With rev-vdW-DF2, we obtain for SiI4 adsorbed on the Si-terminated CoSi2(111) surface a d_max(I-Si) within the adsorbate of 2.47 Å.